Within SevenNet-l3i5 (machine-learned potential), CsAlSiO4 (P6_3, No. 173) is found to have a lowest zone-center optical phonon frequency (negative if imaginary) of 63.80 cm^-1.
Within SevenNet-l3i5 (machine-learned potential), Co2Ag2AlP (P3m1, No. 156) is found to have a lowest zone-center optical phonon frequency (negative if imaginary) of 87.77 cm^-1.
Within DFT (LDA), Rb2Cs2PI (R-3m) is found to have a lowest zone-center optical phonon frequency (negative if imaginary) of 28.84 cm^-1.
Within MACE-MPA-0 (machine-learned potential), Zr2TiVSi8 (P2, No. 3) is found to have a lowest zone-center optical phonon frequency (negative if imaginary) of 112.1 cm^-1.
Li4H3O3I (P2_1/m, No. 11) was studied in MACE-MPA-0 (machine-learned potential), where its lowest zone-center optical phonon frequency (negative if imaginary) equals 39.22 cm^-1.
RhFe4 (R-3m, No. 166) was studied in PET-OMat-S (machine-learned potential), where its lowest zone-center optical phonon frequency (negative if imaginary) equals 79.16 cm^-1.
Within MACE-MPA-0 (machine-learned potential), SrTiRu2Si2 (P4mm, No. 99) is found to have a lowest zone-center optical phonon frequency (negative if imaginary) of 86.73 cm^-1.
MgZnNF (P-6m2, No. 187) was studied in PET-MAD-S 1.6+D3(BJ) (machine-learned potential), where its lowest zone-center optical phonon frequency (negative if imaginary) equals 151.5 cm^-1.
Within PET-OMat-S (machine-learned potential), Ruddlesden-Popper barium orthoplumbate (I4/mmm, No. 139) (P = 10 GPa) is found to have a lowest zone-center optical phonon frequency (negative if imaginary) of 89.71 cm^-1.
Ti2CN (P4/mmm) (+0.8% uniaxial strain along [100]) was studied in DFT-PBEsol, where its lowest zone-center optical phonon frequency (negative if imaginary) equals 295.9 cm^-1.
Within PET-OMat-S (machine-learned potential), NbCo6Ge4Si2 (P-6m2, No. 187) is found to have a lowest zone-center optical phonon frequency (negative if imaginary) of -80.61 cm^-1.
TaW2 (Fmmm, No. 69) (-0.75% isotropic strain within the (001) plane) was studied in DFT-PBE, where its lowest zone-center optical phonon frequency (negative if imaginary) equals 114.0 cm^-1.
Ru3Ag (Immm, No. 71) was studied in PET-MAD-S 1.6 (machine-learned potential), where its lowest zone-center optical phonon frequency (negative if imaginary) equals -96.20 cm^-1.
praseodymium nitride (Fm-3m, No. 225) (+0.5% isotropic strain within the (001) plane) was studied in DFT-PBEsol, where its lowest zone-center optical phonon frequency (negative if imaginary) equals 252.0 cm^-1.
HgAs2O6 (P-31m, No. 162) was studied in DFT-PBEsol, where its lowest zone-center optical phonon frequency (negative if imaginary) equals 98.17 cm^-1.
RbPb2PBr2 (P-6m2, No. 187) (+2% isotropic strain within the (0001) plane) was studied in RPBE, where its lowest zone-center optical phonon frequency (negative if imaginary) equals 22.07 cm^-1.
α-MoB2 (P6/mmm) was studied in DFT (LDA) (remark: doubtful: differences from other cells or methods may come from unequal k-meshes, smearings or other settings), where its lowest zone-center optical phonon frequency (negative if imaginary) equals 295.4 cm^-1.
4H-silicon carbide (P6_3mc, No. 186) (-1.2% isotropic strain within the (0001) plane) was studied in EDIP (force field), where its lowest zone-center optical phonon frequency (negative if imaginary) equals 206.8 cm^-1.
Within DFT-PBEsol, SrMgSe2 (R-3m, No. 166) (+1.5% isotropic strain within the (0001) plane) is found to have a lowest zone-center optical phonon frequency (negative if imaginary) of 113.5 cm^-1.
Within DFT-PBEsol, gallium nitride is found to have a lowest zone-center optical phonon frequency (negative if imaginary) of 136.4 cm^-1.
Within MACE-MPA-0 (machine-learned potential), Hf3Cr2Al3 (P63/mcm) is found to have a lowest zone-center optical phonon frequency (negative if imaginary) of -65.69 cm^-1.
A 2D form of cadmium iodide (in-plane strain: +2%, biaxial) was studied in MACE-MPA-0 (machine-learned potential), where its lowest zone-center optical phonon frequency (negative if imaginary) equals 42.76 cm^-1.
Within SevenNet-0 (machine-learned potential), CdHgZnS3 (P3m1, No. 156) (-2.4% isotropic strain within the (0001) plane) is found to have a lowest zone-center optical phonon frequency (negative if imaginary) of 29.91 cm^-1.
Within SevenNet-0 (machine-learned potential), TaWMo2P4 (Cm, No. 8) is found to have a lowest zone-center optical phonon frequency (negative if imaginary) of 38.63 cm^-1.
GaBNAs (P-6m2, No. 187) (+2% uniaxial deformation along [11-20], cell otherwise fixed) was studied in PBE+D3(BJ), where its lowest zone-center optical phonon frequency (negative if imaginary) equals 19.52 cm^-1.
Within DFT-PBE, W3MoO12 (P4, No. 75) (-3% isotropic strain within the (001) plane) is found to have a lowest zone-center optical phonon frequency (negative if imaginary) of -123.1 cm^-1.
Al2AsP (P-4m2) (+3% uniaxial strain along [001]) was studied in DFT (LDA), where its lowest zone-center optical phonon frequency (negative if imaginary) equals 117.4 cm^-1 and its ε∞ (isotropic average) equals 9.013.
Within SevenNet-0 (machine-learned potential), Li2Ag4O3 (P-3m1, No. 164) is found to have a lowest zone-center optical phonon frequency (negative if imaginary) of 37.43 cm^-1.
Pt5InSi (P4/mmm, No. 123) was studied in PET-OMat-S (machine-learned potential), where its lowest zone-center optical phonon frequency (negative if imaginary) equals 57.70 cm^-1.
Fe7Co (Cmmm, No. 65) was studied in PET-OMat-S (machine-learned potential), where its lowest zone-center optical phonon frequency (negative if imaginary) equals 55.63 cm^-1.
Within PET-OMat-S (machine-learned potential), GaAlN2 (R3m, No. 160) is found to have a lowest zone-center optical phonon frequency (negative if imaginary) of 178.7 cm^-1.
Within DFT (r2SCAN), Cr3TaCN3 (P3m1, No. 156) is found to have a lowest zone-center optical phonon frequency (negative if imaginary) of 146.5 cm^-1.